First-principles data

(Ca, Ti) co-doped layered hexagonal AlN with 12.5% Ca and 12.5% Ti on the cation sites, layers held flat, cell and ions relaxed to zero stress, single Al36Ca6Ti6N48 SQS cell by r2SCAN+rVV10 -> mean Bader charge on Al atoms 2.51 e, mean Bader charge on Ti atoms 2.06 e, mean Bader charge on Ca atoms 1.39 e, mean Bader charge on N atoms -2.31 e
Ga-doped wurtzite Al0.75Sc0.25N with Ga on 8.33% of cation sites, (0001) film, 0% biaxial strain, one Al32Sc12Ga4N48 SQS by r2SCAN+rVV10 -> mean Bader charge on Al atoms 2.50 e, mean Bader charge on Ga atoms 1.64 e, mean Bader charge on Sc atoms 1.89 e, mean Bader charge on N atoms -2.27 e
cation-anion co-doped bulk Al0.75Sc0.25N in the graphite-like hexagonal phase (sheets held planar, Be replacing 4.17% of cations and O replacing 4.17% of anions), cell and ions relaxed to zero stress, single Al34Sc12Be2N46O2 SQS cell by r2SCAN+rVV10 -> mean Bader charge on Al atoms 2.52 e, mean Bader charge on Sc atoms 1.88 e, mean Bader charge on Be atoms 1.75 e, mean Bader charge on N atoms -2.35 e, mean Bader charge on O atoms -1.73 e
wurtzite AlN with Sc on 33.3% of the cation sites, (0001) film at 0% biaxial strain, one quasi-random Al32Sc16N48 cell by r2SCAN+rVV10 -> mean Bader charge on Al atoms 2.49 e, mean Bader charge on Sc atoms 1.88 e, mean Bader charge on N atoms -2.29 e
(Ca, Zr) co-doped layered hexagonal AlN with 4.17% Ca and 4.17% Zr on the cation sites, layers held flat, cell and ions relaxed to zero stress, single Al44Ca2Zr2N48 SQS cell by r2SCAN+rVV10 -> mean Bader charge on Al atoms 2.52 e, mean Bader charge on Ca atoms 1.38 e, mean Bader charge on Zr atoms 2.32 e, mean Bader charge on N atoms -2.46 e
rocksalt Al0.67Sc0.33N co-doped with 2.08% Be on the cation sublattice and 2.08% O on the anion sublattice, cell and ions relaxed to zero stress, single Al31Sc16BeN47O SQS cell by r2SCAN+rVV10 -> mean Bader charge on Al atoms 2.52 e, mean Bader charge on Sc atoms 1.90 e, mean Bader charge on Be atoms 1.73 e, mean Bader charge on N atoms -2.31 e, mean Bader charge on O atoms -1.62 e
wurtzite AlN with Mg on 16.7% of the cation sites and Zr on 16.7% of the cation sites, (0001) film at +1% biaxial strain, one quasi-random Al32Mg8Zr8N48 cell by r2SCAN+rVV10 -> mean Bader charge on Al atoms 2.49 e, mean Bader charge on Mg atoms 1.70 e, mean Bader charge on Zr atoms 2.29 e, mean Bader charge on N atoms -2.33 e
Sc-doped wurtzite AlN with Sc on 16.7% of cation sites, (0001) film, -3% biaxial strain, one Al40Sc8N48 SQS by r2SCAN+rVV10 -> mean Bader charge on Al atoms 2.50 e, mean Bader charge on Sc atoms 1.87 e, mean Bader charge on N atoms -2.39 e
wurtzite AlN with Zn on 8.33% of the cation sites and Hf on 8.33% of the cation sites, (0001) film at +3% biaxial strain, one quasi-random Al40Zn4Hf4N48 cell by r2SCAN+rVV10 -> mean Bader charge on Al atoms 2.49 e, mean Bader charge on Zn atoms 1.09 e, mean Bader charge on Hf atoms 2.35 e, mean Bader charge on N atoms -2.37 e
polar orthorhombic (Pca21) HfO2 with Al on 6.25% of the cation sites and compensating vacancies on 1.56% of the O sites, -3% biaxial strain relative to the polar phase's (001) plane, lowest-energy orientation for this phase, one Hf30Al2O63 SQS cell by r2SCAN+rVV10 -> mean Bader charge on Al atoms 2.60 e, mean Bader charge on Hf atoms 2.72 e, mean Bader charge on O atoms -1.38 e
rocksalt-structured Al0.75Sc0.25N with substitutional Ge (18.8% of cation sites) and charge-compensating cation vacancies (6.25% of cation sites), cell and ions relaxed to zero stress, single Al24Sc12Ge9N48 SQS cell by r2SCAN+rVV10 -> mean Bader charge on Al atoms 2.52 e, mean Bader charge on Sc atoms 1.91 e, mean Bader charge on Ge atoms 2.09 e, mean Bader charge on N atoms -2.13 e
Al-doped tetragonal (P42/nmc) Hf0.5Zr0.5O2 with Al on 6.25% of cation sites and compensating vacancies on 1.56% of O sites, -2% biaxial strain relative to the polar phase's (111) plane, lowest-energy orientation for this phase, one Hf15Zr15Al2O63 SQS cell by r2SCAN+rVV10 (remark: the tetragonal cell is distorted, and is tetragonal only on average) -> mean Bader charge on Al atoms 2.59 e, mean Bader charge on Hf atoms 2.72 e, mean Bader charge on Zr atoms 2.69 e, mean Bader charge on O atoms -1.37 e